1. Eu2Nb2O7 (space group C2/m): r2SCAN+U Curie temp. 7.6 K, mean-field estimate of the ordering temperature 12 K, Curie–Weiss temperature 12 K, total magnon bandwidth W_mag 1.7 meV, spin wave stiffness D 2.4 meV Å², exchange stiffness A 0.07 pJ/m